At the HSE06 + SOC level, an amorphous Ti₀.₅₀Si₀.₅₀ contact on Si (wide sample 6) with In in place of the Si atom at site 10 in the film (adjacent to 5 Ti and 3 Si) shows a dopant segregation energy referenced to the bulk of -0.92 eV and a ΔΦBn of -0.002 eV.

According to HSE06 + SOC, P substituting for Si in atomic layer 1 (site 1, coordinated by 2 Ti, 1 Ge and 3 Si) in sample 4 of an amorphous Ti₀.₅₀(Si,Ge)0.50 contact on Si₀.₅Ge₀.₅ has a dopant segregation energy referenced to the bulk of -0.98 eV and a ΔΦBn of -0.046 eV.